Simulation summary

Eu2PtCuAl4 intermetallic (Amm2) was studied in DFT (PBEsol), where its lowest optical phonon at the zone centre (negative if imaginary) equals 82.38 cm⁻¹. Within SevenNet-l3i5 (machine-learned potential), Li3AcSb2 (P-3m1) is found to have a lowest optical phonon at the zone centre (negative if imaginary) of 54.65 cm⁻¹. Within PET-OMAD-S (machine-learned potential), YSiGe (P6_3/mmc) is found to have a lowest optical phonon at the zone centre (negative if imaginary) of 84.67 cm⁻¹. SrMgS2O8 (R-3) was studied in SevenNet-l3i5 (machine-learned potential), where its lowest optical phonon at the zone centre (negative if imaginary) equals 82.35 cm⁻¹. Within CHGNet 0.3.0 (machine-learned potential), Zn2MoO5 (C2) is found to have a lowest optical phonon at the zone centre (negative if imaginary) of -48.47 cm⁻¹. ordered VSi0.5Ge0.5 (Pmc2_1) was studied in PET-OMat-S (machine-learned potential), where its lowest optical phonon at the zone centre (negative if imaginary) equals 137.8 cm⁻¹. VTaCSe2 (P3m1) was studied in HSE06+D3(BJ), where its lowest optical phonon at the zone centre (negative if imaginary) equals 117.5 cm⁻¹. Ba4RhAg3 intermetallic (R-3m) was studied in PET-MAD-S 1.6 (machine-learned potential), where its lowest optical phonon at the zone centre (negative if imaginary) equals 40.67 cm⁻¹. Within MACE-MPA-0 (machine-learned potential), NbMoTi6 intermetallic (P4/mmm) is found to have a lowest optical phonon at the zone centre (negative if imaginary) of 66.70 cm⁻¹. Within PET-OMAD-S (machine-learned potential), MgLa2Li3Al4 intermetallic (P-4m2) is found to have a lowest optical phonon at the zone centre (negative if imaginary) of 64.71 cm⁻¹. ordered Ta0.5Nb0.5C (C2/m) was studied in PET-OMAD-S (machine-learned potential), where its lowest optical phonon at the zone centre (negative if imaginary) equals 141.1 cm⁻¹. CaNb2O6 (calcium metaniobate) (P4/mmm) was studied in SevenNet-l3i5 (machine-learned potential), where its lowest optical phonon at the zone centre (negative if imaginary) equals -167.9 cm⁻¹. Within WC, Sn3SeTe2 (I4/mmm) is found to have a lowest optical phonon at the zone centre (negative if imaginary) of -35.37 cm⁻¹. C26H10N4 (P-1) was studied in rVV10, where its lowest optical phonon at the zone centre (negative if imaginary) equals 48.83 cm⁻¹. ordered In0.5Al0.5Te (Cm) was studied in DFT (PBEsol), where its lowest optical phonon at the zone centre (negative if imaginary) equals 11.08 cm⁻¹. Mn3Ru4Zn intermetallic (R-3m) was studied in DFT (PBEsol), where its lowest optical phonon at the zone centre (negative if imaginary) equals 119.6 cm⁻¹. Within MACE-MPA-0 (machine-learned potential), Co2PtCu8 intermetallic (C2/m) is found to have a lowest optical phonon at the zone centre (negative if imaginary) of 94.67 cm⁻¹. Within EAM (force field), Pd7Cu2 intermetallic (C2/m) is found to have a lowest optical phonon at the zone centre (negative if imaginary) of 102.8 cm⁻¹. ScHfAu4Si2 (scandium hafnium gold silicide) (Amm2) was studied in DFT (PBEsol), where its lowest optical phonon at the zone centre (negative if imaginary) equals 45.62 cm⁻¹. Pt6InSb (platinum indium antimonide) (P4/mmm) was studied in DFT (PBEsol), where its lowest optical phonon at the zone centre (negative if imaginary) equals 64.84 cm⁻¹. C10H6N2O4 (P-1) (at 3 GPa) was studied in r²SCAN+D3(BJ), where its lowest optical phonon at the zone centre (negative if imaginary) equals 63.25 cm⁻¹. Within PET-OMat-S (machine-learned potential), Ru2AgNiAl4 (P4mm) is found to have a lowest optical phonon at the zone centre (negative if imaginary) of 68.42 cm⁻¹. Be2Zn3S5 (beryllium zinc sulfide) (R3m) was studied in DFT (PBEsol), where its lowest optical phonon at the zone centre (negative if imaginary) equals 54.74 cm⁻¹. Ta2Co2AlBi intermetallic (I-42d) was studied in SevenNet-0 (machine-learned potential), where its lowest optical phonon at the zone centre (negative if imaginary) equals 53.61 cm⁻¹.